First-principles data

At the harmonic transition-state theory on RPBE//rev-vdW-DF2 level, the reaction chd* → cyclo[CH2CHCHCHCHCH]* + H* on Ru(0001) precovered with 1.3 cod per nm² (1.59 nm² cell, chd: 1,3-cyclohexadiene, cod: 1,5-cyclooctadiene) (remark: an adsorbed state may be short-lived; may be too fast, as any rise to the separated fragments isn't counted) shows a log10(kf/s⁻¹) at 200 °C of 12.8, a log10(kf/s⁻¹) at 300 °C of 12.9 and a log10(kf/s⁻¹) at 400 °C of 12.9.
According to r2SCAN molecular dynamics, the recoil ejection of NH3 from the surface of beta-Si3N4(0001) covered with 6.0 NH2 and 6.0 NH per square nanometre, then with 1.3 HF per square nanometre added (kick along the outward normal to the group NH3 as a whole, which has no covalent bonds to the surface and whose N lies 0.64 Å below the highest atom, 1.50 nm² cell at 0 K, one trajectory after a recoil of 0.4487 eV) (remark: may be off, as the trajectory didn't conserve energy well) has an outward z-displacement of NH3 at time 23.8 fs of 0.53 Å, an outward z-displacement of NH3 at time 49.3 fs of 1.02 Å and an outward z-displacement of NH3 at time 79.3 fs of 1.52 Å.
At the hybrid DFT (HSE06) level, Cr_La in hexagonal La2O3 (net spin 5 μB at charge -2 and 4 μB at charge -3) (remark: one charge is never the lowest (negative U); the spin is unsure; it has rearranged away from the named sites; the host also self-traps holes; such values missed their lab check) shows a luminescence band width at 0 K for capture of a hole by the defect with charge -3 of 0.37 eV.
According to DFT (r2SCAN), F trapped at a vacancy of Al in hexagonal Ta2AlC in P6_3/mmc (F next to 2 Al and 2 Ta) (remark: not checked against measurements) has an interstitial F–vacancy binding energy without zero-point correction (positive = attractive) of 1.16 eV and an Eb of interstitial F to the vacancy (with ZPE, Eb > 0 for attraction) of 1.15 eV.
According to optB88-vdW//rev-vdW-DF2, CH3CH2O adsorbed on Rh(111) precovered with 1.9 (MeCp) per nm² (1.57 nm² cell) (remark: the same calculation in rev-vdW-DF2 missed its lab check on clean surfaces) has an E_form (ref. CH4(g), H2O(g), H2(g)) of 1.23 eV.
According to HSE06 (partly with r2SCAN force constants) + T-matrix and Boltzmann transport, interstitial C in wurtzite ZnO in P63mc (charge +1, 1 unpaired electron, no free-carrier scattering, averaged over directions) (remark: the same calculation in r2SCAN missed its lab check on dopants that give free carriers; the defect's scattering is probably a little low; leaves out scattering by the defect's spin or reorientation; from a small supercell, whose images affect the defect strongly; rough, as an atom is too loosely held to be harmonic) has a threshold defect concentration (10% decrease in lattice thermal conductivity κ_lat, 300 K) of 1.4e+19 per cm³ and a threshold defect concentration (50% decrease in lattice thermal conductivity κ_lat, 300 K) of 2.3e+20 per cm³.
According to r2SCAN+rVV10, the band of the rock of CH3 bonded to Si (the 2nd highest in wavenumber of 3 such; 2 modes per cell) at the reacting site before the step O-SiMe3* + TiCl4 → O-TiCl3* + SiMe3Cl (earlier: SiMe3(NMe2) binds at O-H and loses NMe2 as HNMe2) on (0001)-oriented α-Al2O3 with a hydroxylated surface (15.3 bridging OH sites/nm²) (1.4 nm² cell) (remark: such values missed their lab check in r2SCAN+rVV10) has a minimum harmonic wavenumber among the band's modes of 758 cm^-1 and a highest harmonic normal-mode frequency within the band of 762 cm^-1.
According to PBEsol on HSE06 geometries, Mg_Ga-Fe_Ga in monoclinic Ga2O3 (charge -1, spin 5/2, on the Ga site with 6 O at a mean 2.00 Å and the Ga site with 6 O at a mean 2.00 Å, about C1 symmetry, nucleus: O with 2 Ga at 1.84 to 1.97 Å, 1 Fe at 2.07 Å and 1 Mg at 2.14 Å, 2.07 Å from the atom with the most spin) (remark: the sign means little, as η is near 1) has a quadrupolar coupling constant χ of oxygen-17 of -3.33 MHz.
According to hybrid DFT (HSE06), W_Hf-Ga_Hf in HfZrO4 in Pc (polar orthorhombic phase, Hf and Zr in alternate (001) planes, charge 0, spin 1/2, about C1 symmetry, nucleus: Hf with 7 O at 2.02 to 2.27 Å, 3.77 Å from the atom with the most spin) (remark: hardly checked against measurements for such a metal; the isotropic part lacks core polarization) has an isotropic hyperfine coupling constant of ¹⁷⁷Hf of 3.51 MHz and a ¹⁷⁷Hf anisotropic hyperfine parameter b (A∥ = a + 2b) of 0.34 MHz.
At the transition-state theory on PBE0-D3(BJ) on r2SCAN+rVV10 geometries level, one CO2 molecule in amorphous GeS2 (remark: not checked against measurements; a learned potential made the glass; may hold only below about 10^5 Pa; uncertain by an order of magnitude or more; a real film may be far more permeable; in some cells the barrier is only a lower bound for its path) shows a log10 P (P in mol m⁻¹ s⁻¹ Pa⁻¹, dilute gas, 25 °C, median of 5 cells) of -20.4.
According to RPBE on rescaled rev-vdW-DF2 geometries, S substituted for one Mo atom 0.1 Å beneath the Mo/Si-terminated tetragonal MoSi2(110) surface (S relaxes off the site) (remark: the same calculation in rev-vdW-DF2 missed its lab check on pure metals; metastable, as the impurity lies over 1 eV lower away from the site) has an E_f(S_Mo) referenced to H2S(g) − H2(g) and solid Mo of 0.77 eV and an energy change on moving the impurity to this site from an equivalent site 4.6 Å below the surface of -4.52 eV.
At the ωB97X-D3(BJ) level, the gas-phase oxidative addition Ir(hfac)(CO)2 + HI → IrH(hfac)I(CO)2 (hfac: hexafluoroacetylacetonate) (remark: the path may end in a higher isomer of the product) shows a Hirshfeld charge on Ir in the product of 0.22 e.
According to RPBE//rev-vdW-DF2, MoO2I2 on CH3-precovered Mo(321) (7.2 CH3/nm²) (1.11 nm² cell) (remark: the same calculation in rev-vdW-DF2 missed its lab check on clean surfaces; the layer rearranges into a higher form than its reference, and a lower one may exist; it may split as it lands; the search may have missed a lower arrangement of the layer) has an adsorption energy difference from the bare surface (positive if weaker) of 3.94 eV.
At the PBEsol ΔSCF on r2SCAN geometries level, Nb on Mo's site in 2H-MoS2 in P63/mmc (2H polytype, at the measured lattice, charge -1, atom: Mo with 6 S at 2.40 to 2.41 Å, 3.2 Å from the defect) (remark: such values missed their lab check, which had only other elements) shows a Mo 3d core-level binding energy shift from the defect-free crystal of -0.47 eV.
According to DFT (r2SCAN), an O atom (bonded to 3 In and 1 Zn; 2.66 Å from the defect) at an O vacancy holding one H (charge +1; as H on metal; the missing O was bonded to 1 Ga and 3 Zn; nearest metals Ga at 1.8 Å, Zn at 2.1 Å, Zn at 2.4 Å, Zn at 2.5 Å and In at 3.2 Å) in amorphous In-Ga-Zn oxide (In:Ga:Zn = 3:2:1) (remark: such values missed their lab check; a learned potential made the glass) has a ¹⁷O quadrupolar coupling constant C_Q of -2.94 MHz and an EFG tensor asymmetry of 0.46.
At the r2SCAN on HSE06 geometries level, Ti_Si-N_C in 4H-SiC (4H polytype, charge 0, spin 1/2, on the hexagonal site of C and the quasi-cubic site of Si, about Cs symmetry, nucleus: Si with 1 N at 1.83 Å and 3 C at 1.86 to 1.89 Å, 3.0 Å from the atom with the most spin) shows a net spin within the atom's Voronoi cell of 0.010 electrons.